First-principles data

amorphous InGaZnO4 (cooled at 3 K/ps), O atom (of a hydroxyl; neighbours In at 2.14 Å (which has 5 O), In at 2.25 Å (5 O); H at 0.979 Å; 0.98 Å from the defect) at interstitial H (charge +1; as a hydroxyl; nearest metals In at 2.6 Å, In at 2.6 Å, In at 2.6 Å, Zn at 2.7 Å and Zn at 3.0 Å) | r2SCAN with a full core hole (remark: such values missed their lab check; a learned potential made the glass) | defect-induced shift of the same atom's O K-edge onset 1.51 eV | O K-edge absorption centroid shift relative to the same atom without the defect 0.72 eV
a-In–Ga–Zn–O with cation ratio In:Ga:Zn = 1:4:1, O atom (neighbours Ga at 1.80 Å (which has 3 O), Ga at 1.95 Å (5 O), Zn at 1.95 Å (4 O); 2.7 Å from the defect) at an O vacancy (charge +2; the missing O was bonded to 1 In, 1 Ga and 1 Zn; nearest metals Ga at 2.4 Å, Zn at 2.6 Å, In at 2.6 Å, Ga at 2.8 Å and Ga at 2.9 Å) | r2SCAN with a full core hole (remark: such values missed their lab check; a learned potential made the glass) | defect-induced shift of the same atom's O K-edge onset -1.35 eV | O K-edge absorption centroid shift relative to the same atom without the defect -0.15 eV
amorphous In-Ga oxide (In:Ga = 2:1), O atom (neighbours In at 2.08 Å (which has 5 O), In at 2.10 Å (6 O), In at 2.24 Å (6 O); 2.49 Å from the defect) at an O vacancy (charge 0; the missing O was bonded to 4 In; nearest metals In at 1.9 Å, In at 2.1 Å, In at 2.2 Å, In at 2.6 Å and In at 3.6 Å) | LAK with a full core hole on r2SCAN geometries (remark: such values missed their lab check; a learned potential made the glass; it may ionize in a larger cell) | defect-induced shift of the same atom's O K-edge onset -0.02 eV | O K-edge absorption centroid shift relative to the same atom without the defect 0.02 eV
a-In–Ga–Zn–O with cation ratio In:Ga:Zn = 1:3:6, O atom (neighbours Ga at 1.89 Å (which has 4 O), Zn at 2.00 Å (4 O), In at 2.15 Å (5 O), Zn at 2.16 Å (3 O); 2.4 Å from the defect) at an O vacancy (charge 0; the missing O was bonded to 1 Ga and 3 Zn; nearest metals Zn at 1.5 Å, Ga at 2.2 Å, Zn at 2.4 Å, Zn at 2.6 Å and Ga at 3.1 Å) | r2SCAN with half a core hole (remark: such values missed their lab check; a learned potential made the glass; it may ionize in a larger cell) | defect-induced shift of the same atom's O K-edge onset -0.69 eV | O K-edge absorption centroid shift relative to the same atom without the defect -0.53 eV
amorphous gallium zinc oxide with an atomic Ga:Zn ratio of 2:1, O atom (of a hydroxyl; neighbours Ga at 1.94 Å (which has 4 O), Zn at 2.11 Å (4 O), Zn at 2.14 Å (4 O); H at 0.974 Å; 0.97 Å from the defect) at interstitial H (charge +1; as a hydroxyl; nearest metals Ga at 2.4 Å, Zn at 2.5 Å, Zn at 2.6 Å, Ga at 2.8 Å and Ga at 3.1 Å) | LAK with a full core hole on r2SCAN geometries (remark: such values missed their lab check; a learned potential made the glass) | defect-induced shift of the same atom's O K-edge onset 2.36 eV | O K-edge absorption centroid shift relative to the same atom without the defect 0.71 eV
amorphous Ga-Zn oxide (Ga:Zn = 1:1), O atom (neighbours Ga at 1.80 Å (which has 4 O), Zn at 1.91 Å (4 O), Zn at 1.91 Å (4 O); 3.32 Å from the defect) at an O vacancy (charge +2; the missing O was bonded to 1 Ga and 2 Zn; nearest metals Zn at 2.5 Å, Zn at 2.5 Å, Ga at 2.8 Å, Ga at 3.1 Å and Ga at 3.4 Å) | r2SCAN with a full core hole (remark: such values missed their lab check; a learned potential made the glass; includes a lasting rearrangement of the glass) | defect-induced shift of the same atom's O K-edge onset -0.63 eV | O K-edge absorption centroid shift relative to the same atom without the defect 0.03 eV
amorphous indium gallium oxide with an atomic In:Ga ratio of 1:2, O atom (of a hydroxyl; neighbours Ga at 1.97 Å (which has 4 O), In at 2.21 Å (6 O), In at 2.42 Å (6 O); H at 0.995 Å; 1.0 Å from the defect) at interstitial H (charge +1; as a hydroxyl; nearest metals Ga at 2.3 Å, In at 2.6 Å, In at 2.6 Å, Ga at 2.7 Å and Ga at 2.7 Å) | r2SCAN with half a core hole (remark: such values missed their lab check; a learned potential made the glass) | defect-induced shift of the same atom's O K-edge onset 1.85 eV | O K-edge absorption centroid shift relative to the same atom without the defect 1.44 eV